Computed values

Crystal, Symmetry, Case, Functional, Remark, A(⁹¹Zr) principal value (smallest in magnitude) [MHz], Intermediate-magnitude principal value of the ⁹¹Zr hyperfine tensor [MHz], ⁹¹Zr principal hyperfine coupling constant of largest magnitude [MHz]
monoclinic zirconia, #14, "Ti(Zr)-V(O) associate, charge 0, spin 1, on the O site with 3 Zr at a mean 2.09 Å, about C1 symmetry, nucleus: Zr with 6 O at 2.04 to 2.16 Å, 4.14 Å from the atom with the most spin", HSE06 hybrid DFT, hardly checked against measurements for such a metal; the isotropic part is numerically unsure by about 3 MHz; the isotropic part lacks core polarization, -17.1, -19.5, -29.9
ordered Hf0.5Zr0.5O2, #7, "C(O)-C(O) associate, polar orthorhombic phase, Hf and Zr in alternate (001) planes, charge -1, spin 1/2, on the O site with 2 Hf and 2 Zr at a mean 2.19 Å and the O site with 2 Hf and 2 Zr at a mean 2.19 Å, about C1 symmetry, nucleus: Zr with 6 O at 2.04 to 2.76 Å and 2 C at 2.17 to 2.21 Å, 2.21 Å from the atom with the most spin", HSE06 hybrid DFT, hardly checked against measurements for such a metal; this charge is never the stable one; the isotropic part is numerically unsure by about 3 MHz; the isotropic part lacks core polarization, 8.61, 9.60, 12.2